Calculated properties

## AuPt5Si in P4/mmm
r2SCAN results
interband ε2 at 0.5 eV: 69
interband ε2 at 0.75 eV: 38
interband ε2 at 1 eV: 27
interband ε2 at 1.25 eV: 23
interband ε2 at 1.5 eV: 23
interband ε2 at 2 eV: 19

## YNi3Ga4 in P4/mmm
r2SCAN results
interband ε2 at 3 eV: 11
interband ε2 at 5 eV: 5.6

## AgPd2Co in P4/mmm
r2SCAN results
interband ε2 at 0.5 eV: 96
interband ε2 at 0.75 eV: 83
interband ε2 at 1 eV: 44
interband ε2 at 1.25 eV: 28
interband ε2 at 1.5 eV: 32
interband ε2 at 2 eV: 19

## BaAuIn2Ga in I4mm
r2SCAN results
interband ε2 at 0.5 eV: 19
interband ε2 at 0.75 eV: 19
interband ε2 at 1 eV: 21
interband ε2 at 1.25 eV: 23
interband ε2 at 1.5 eV: 27
interband ε2 at 2 eV: 18

## RhPt2Si in C2/m
r2SCAN results
interband ε2 at 3 eV: 17
interband ε2 at 5 eV: 8.4

## RhRuSrB2 in I-4m2
r2SCAN results
interband ε2 at 0.5 eV: 0.20
interband ε2 at 0.75 eV: 0.14
interband ε2 at 1 eV: 3.8
interband ε2 at 1.25 eV: 6.3
interband ε2 at 1.5 eV: 5.0
interband ε2 at 2 eV: 10

## CaPdP in Pmc21
r2SCAN results
interband ε2 at 0.5 eV: 0.68
interband ε2 at 0.75 eV: 2.4
interband ε2 at 1 eV: 9.3
interband ε2 at 1.25 eV: 26
interband ε2 at 1.5 eV: 22
interband ε2 at 2 eV: 14

## Ba2Pt4In3 in Cmce
r2SCAN results
interband ε2 at 3 eV: 11
interband ε2 at 5 eV: 6.5

## PtAsSe4 in C2/m
r2SCAN+rVV10 results
interband ε2 at 3 eV: 21
interband ε2 at 5 eV: 7.8

## La3Pd4Ge4 in Immm
r2SCAN results
interband ε2 at 0.5 eV: 65
interband ε2 at 0.75 eV: 47
interband ε2 at 1 eV: 27
interband ε2 at 1.25 eV: 20
interband ε2 at 1.5 eV: 14
interband ε2 at 2 eV: 8.7

## ZnPt2MgLi4 in P-4m2
r2SCAN results
interband ε2 at 0.5 eV: 73
interband ε2 at 0.75 eV: 36
interband ε2 at 1 eV: 42
interband ε2 at 1.25 eV: 37
interband ε2 at 1.5 eV: 21
interband ε2 at 2 eV: 12

## Al3Zr3C in Fd-3m
r2SCAN results
interband ε2 at 0.5 eV: 77
interband ε2 at 0.75 eV: 39
interband ε2 at 1 eV: 32
interband ε2 at 1.25 eV: 26
interband ε2 at 1.5 eV: 18
interband ε2 at 2 eV: 17